Simulation summary

[r2SCAN+rVV10] Ge(110), with one H on each top Ge atom, etch step (*Ge)GeH3 → *GeH + GeH2(g) (GeH2 leaving; once the site has reacted with 2 H2), 1.36 nm² cell (remark: may include the relief of strain in an etched pit): length of the new germanium–hydrogen bond in the reaction product = 1.54 Å